Calculated properties

O_Se in free-standing monolayer 2H-WSe₂ under 2% biaxial tensile strain by HSE06 hybrid DFT → lowest-energy charge state for a mid-gap Fermi level 0.00 e, single stable charge state 0.00 e
Ir on W's site in free-standing monolayer 2H-WS2 by rev-vdW-DF2 → lowest-energy charge state for a mid-gap Fermi level 0.00 e
MoS₂ (2H, freestanding monolayer, 2% biaxial compression) with Nb in place of one Mo atom by rev-vdW-DF2 → lowest-energy charge state for a mid-gap Fermi level -1 e